- MgBi2F12 [P-1, triclinic], ultrathin sheet, 2 monolayers: HSE06+D3 conduction band minimum below the vacuum level 7.43 eV
- Fe2CoNi3 [Cmmm, orthorhombic], (100) slab, thickness t = 6.9 Å: r2SCAN total magnetic moment per atom 1.68 μB/atom
- Sc2PtPd, slab model of the (110) surface, film thickness ~9 Å: LDA theoretical energy band gap 0.00 eV
- Ti2V4MoWSi4 [Cm, monoclinic]: AM05 theoretical energy band gap 0.00 eV
- Ag9Ga2Sn [P4/mmm, tetragonal], neutral Ag vacancy (site 4 of 4), 24-atom supercell, referenced to the pure elements: PET-OMAD-S (machine-learned potential) formation energy E_f 0.58 eV
- fct CoPt, Si dopant on a Co site, 1 of 16 replaced: r2SCAN energy of substitution -1.04 eV
- ordered Si0.875Ge0.125 [Cm, monoclinic]: PET-OMat-S (machine-learned potential) cell volume per atom 20.8 A^3/atom
- Ag2HgSiS3Te [Cm], (010) surface, 4.0 Å film: PBEsol surface energy γ 0.33 J m-2
- InGa5P4As2 [C222, orthorhombic], Sn dopant on a Ga site (site 1 of 3), 1 of 10 replaced: PBEsol (remark: doubtful) energy of substitution 1.38 eV
- ordered Ba0.5Ca0.5O [Pnma, orthorhombic]: r²SCAN+rVV10 cell volume per atom 17.4 A^3/atom
- DyCu2Si2 [I4/mmm], (100) surface, 5.9 Å film: SevenNet-l3i5 (machine-learned potential) surface energy γ 1.53 J m-2
- TiNb5 [Cmmm, orthorhombic], (100) slab, thickness t = 6.9 Å: r²SCAN+SOC DOS within ~0.2 eV of EF 1.318 states/eV per atom